First-principles data

formula	case	theory	remark	result
gaseous NbO2(OH)⁺	doublet, cation of: hydroxodioxoniobium	ωB97X-D3(BJ)	-	shortest Nb–O bond length (central atom to ligand) 1.660 angstrom; longest center-to-ligand Nb–O distance 1.862 angstrom; smallest angle subtended at niobium by two bonded oxygen atoms 101 °; maximum O-Nb-O angle 110 °
gaseous [Nb(OEt)5]2	-	PBE0-D3(BJ)	-	d_min(Nb-O), central atom to ligand 1.892 angstrom; d_max(Nb-O), center to ligand 2.162 angstrom; central Nb atomic charge from intrinsic atomic orbitals 1.79 e; net atomic charge of the central niobium atom by Bader partitioning 2.91 e; M···M distance (M = central atom) 3.470 angstrom
2D NbOI2 (monolayer, NbOI2 prototype)	at +2% biaxial strain, uniform polarization reversal at fixed lattice, at the transition state	r2SCAN+rVV10	not checked against measurements	distance from 6-fold coordinated niobium to the nearest oxygen atom 1.80 angstrom; longest Nb–O bond distance at the 6-coordinate Nb site 2.17 angstrom; distance from 6-fold coordinated niobium to the nearest iodine atom 2.78 angstrom; longest Nb–I bond distance at the 6-coordinate Nb site 2.91 angstrom
gaseous Nb(OEt)5	-	PBE0-D3(BJ)	-	d_min(Nb-O), central atom to ligand 1.888 angstrom; d_max(Nb-O), center to ligand 1.913 angstrom; central Nb atomic charge from intrinsic atomic orbitals 1.80 e; net atomic charge of the central niobium atom by Bader partitioning 2.86 e
gaseous NbO(OH)2	name: dihydroxooxoniobium	ωB97X-D3(BJ)	-	shortest Nb–O bond length (central atom to ligand) 1.697 angstrom; longest center-to-ligand Nb–O distance 1.909 angstrom; smallest angle subtended at niobium by two bonded oxygen atoms 117 °; maximum O-Nb-O angle 122 °
monolayer of NbOCl2 isostructural with NbOI2	at +4% strain along the metal-oxygen chain axis with the other axis held, uniform polarization reversal at fixed lattice, at the transition state	r2SCAN+rVV10	not checked against measurements	distance from 6-fold coordinated niobium to the nearest oxygen atom 1.77 angstrom; longest Nb–O bond distance at the 6-coordinate Nb site 2.25 angstrom; distance from 6-fold coordinated niobium to the nearest chlorine atom 2.44 angstrom; longest Nb–Cl bond distance at the 6-coordinate Nb site 2.52 angstrom
gaseous NbO(OH)3	-	PBE0-D3(BJ)	-	d_min(Nb-O), central atom to ligand 1.692 angstrom; d_max(Nb-O), center to ligand 1.903 angstrom; central Nb atomic charge from intrinsic atomic orbitals 1.77 e; net atomic charge of the central niobium atom by Bader partitioning 2.74 e
gaseous NbO(OMe)	name: methoxooxoniobium	ωB97X-D3(BJ)	-	shortest Nb–O bond length (central atom to ligand) 1.694 angstrom; longest center-to-ligand Nb–O distance 1.894 angstrom; O-Nb-O bond angle 119 °